Calculations on a neutral In-on-As antisite (next to 2 B) in InB5P3As3 [Cm] (36-atom cell) with v2-sregTM yield a density of states within about 0.4 eV of the Fermi level of 0.039 states/eV per atom.

With MVS, we obtain for Y3Sb [#1] a density of states within about 0.4 eV of the Fermi level of 1.110 states/eV per atom.

With HSE06 hybrid DFT, we obtain for a neutral vanadium monovacancy (site 3 of 4) in V15Al [#221] (32-atom host supercell) a density of states within about 0.4 eV of the Fermi level of 0.942 states/eV per atom.

With MVS, we obtain for an Ag-for-Fe substitution in full-Heusler Co2FeAl (1 out of 8) a density of states within about 0.4 eV of the Fermi level of 0.580 states/eV per atom, a spin polarisation near the Fermi level of -40.87 %, a net spin moment of the cell of 40.91 μB and a largest spin moment on one atom of 3.004 μB.

Calculations on Ir5In3 [#65] with optPBE-vdW yield a density of states within about 0.4 eV of the Fermi level of 0.891 states/eV per atom.

Calculations on Cd substituting for Pd (site 4 of 4) in Pt2Pd9Cu [P4/mmm] (11.1% Cd) with HSE06 hybrid DFT yield a density of states within about 0.4 eV of the Fermi level of 0.788 states/eV per atom.

Calculations on a Ni-for-Ga substitution in L21 Co2MnGa (12.5% Ni doping) with DFT (PBEsol) yield a density of states within about 0.4 eV of the Fermi level of 0.801 states/eV per atom, a spin polarisation near the Fermi level of 36.01 %, a net spin moment of the cell of 34.98 μB and a largest spin moment on one atom of 2.633 μB.

Calculations on a C-for-N substitution (next to 3 Hf and 3 Mo) in HfZr2MoN4 [#156] (1 out of 16) with optB88-vdW yield a density of states within about 0.4 eV of the Fermi level of 0.498 states/eV per atom.

Calculations on Ni substituting for Pt (13-fold site) in Mg5Pt6Al [Immm] (1 in 12) with HSE06 hybrid DFT yield a density of states within about 0.4 eV of the Fermi level of 0.193 states/eV per atom.

Calculations on a Ti-for-Mn substitution in MnFeIr2Co2Ga2 [#115] (1 out of 4) with DFT (PBEsol) yield a density of states within about 0.4 eV of the Fermi level of 0.476 states/eV per atom, a spin polarisation near the Fermi level of 11.66 %, a net spin moment of the cell of 32.95 μB and a largest spin moment on one atom of 3.205 μB.

Calculations on BaPt3Cu2 [P6/mmm] with HSE06 hybrid DFT yield a density of states within about 0.4 eV of the Fermi level of 0.248 states/eV per atom.

Calculations on a Bi-for-Au substitution in L12 AuCu3 (1 out of 8) with r2SCAN meta-GGA yield a density of states within about 0.4 eV of the Fermi level of 0.276 states/eV per atom.

With r²SCAN+SOC, we obtain for an In-for-Ga substitution (site 2 of 2) in Ti12ZnGa3 [#123] (1 out of 6) a density of states within about 0.4 eV of the Fermi level of 1.089 states/eV per atom.

Calculations on AuAg2 [I4/mmm] with r²SCAN+SOC yield a density of states within about 0.4 eV of the Fermi level of 0.267 states/eV per atom.

Calculations on Zn3In2Ge3N8 [#35] with r2SCAN meta-GGA yield a density of states within about 0.4 eV of the Fermi level of 0.070 states/eV per atom.

With DFT (PBEsol), we obtain for an Al-for-Mg substitution in MgGa2 [#139] (1 out of 9) (remark: doubtful) a density of states within about 0.4 eV of the Fermi level of 0.395 states/eV per atom.

With r2SCAN meta-GGA, we obtain for ScInTe2 [R3m] (remark: doubtful: the average over energy may be far from the value at the Fermi level itself, and can even change the other way) a density of states within about 0.4 eV of the Fermi level of 0.219 states/eV per atom.

With HSE12, we obtain for a neutral S monovacancy (site 1 of 2) in Pt4S2Se5Te [#156] (36-atom host supercell) a density of states within about 0.4 eV of the Fermi level of 0.152 states/eV per atom.

Calculations on Mg5LaY2 [#139] with DFT-LDA yield a density of states within about 0.4 eV of the Fermi level of 0.833 states/eV per atom.

With DFT-LDA, we obtain for C40 NbSi2 [P6422] a density of states within about 0.4 eV of the Fermi level of 0.324 states/eV per atom.

Calculations on Y2Pt3CuGe4 [#115] with optB88-vdW yield a density of states within about 0.4 eV of the Fermi level of 0.428 states/eV per atom.

With MGGAC, we obtain for WInO4 [Pmmm] a density of states within about 0.4 eV of the Fermi level of 0.292 states/eV per atom.

Calculations on a vanadium-for-Pt substitution (next to 5 S and 1 Se) in Pt4S3Se3Te2 [#1] (1 out of 8) with r2SCAN meta-GGA yield a density of states within about 0.4 eV of the Fermi level of 0.284 states/eV per atom, a spin polarisation near the Fermi level of 20.82 %, a net spin moment of the cell of 2.129 μB and a largest spin moment on one atom of 1.982 μB.

With DFT (PBEsol), we obtain for Ge3Pb5 [#42] a density of states within about 0.4 eV of the Fermi level of 0.270 states/eV per atom.

With SG4, we obtain for Mo substituting for V in A15 V3Pt [Pm-3n] (1 in 24) a density of states within about 0.4 eV of the Fermi level of 1.228 states/eV per atom.

With DFT-LDA, we obtain for In2Ir2O7 [#227] a density of states within about 0.4 eV of the Fermi level of 0.630 states/eV per atom.

With r2SCAN meta-GGA, we obtain for BaSr3V2O8 [#38] a density of states within about 0.4 eV of the Fermi level of 0.282 states/eV per atom, a spin polarisation near the Fermi level of 96.27 %, a largest spin moment on one atom of 1.054 μB and an energy of mixing from Sr2VO4 and Ba2VO4 in the I4/mmm structure of 15.67 meV/atom.

With DFT (PBEsol), we obtain for a neutral Ag monovacancy in AgTeF6 [#225] (32-atom host supercell) a density of states within about 0.4 eV of the Fermi level of 0.176 states/eV per atom.

With HSE03, we obtain for a Nb-for-W substitution in Ra2ScWO6 [#225] (1 out of 4) a density of states within about 0.4 eV of the Fermi level of 0.239 states/eV per atom.

With GAM, we obtain for a Bi-for-Sn substitution in Pd3Sn2S2 [#199] (1 out of 8) a density of states within about 0.4 eV of the Fermi level of 0.332 states/eV per atom.

Calculations on a neutral Cu monovacancy in MoCuAl2 [#123] (32-atom host supercell) with DFT (PBEsol) yield a density of states within about 0.4 eV of the Fermi level of 0.528 states/eV per atom, a spin polarisation near the Fermi level of 3.24 % and a largest spin moment on one atom of 0.304 μB.

With rev-vdW-DF2, we obtain for a Hf-for-Ti substitution in TiTaW4 [#65] (1 out of 6) a density of states within about 0.4 eV of the Fermi level of 0.697 states/eV per atom.